Simulation summary

| formula | symmetry | theory | remark | E_f [eV per atom] |
|---|---|---|---|---|
| LaBaBS₄ | C2/m, #12 | HSE | - | -1.74 |
| BiIn₅Ag₂Ni₂ | P3m1, #156 | r²SCAN | - | 0.00 |
| Rb2NbVS4 | P-6m2 | GGA-PBEsol | - | -1.12 |
| Cs2BaCd2Te4 | C2/m | HSE | - | -1.17 |
| La₂C₂N₄O | C2/c, #15 | GGA-PBEsol | - | -1.38 |
| Tl₄MgLi₃ | P4̄m2, #115 | GGA-PBEsol | - | -0.13 |
| MgInSnBi | P4mm | WC | doubtful: it includes the strain energy of another functional's geometry | -0.07 |
| ZnMg₃CsPAs₂ | Pmm2, #25 | GGA-PBEsol | - | -0.57 |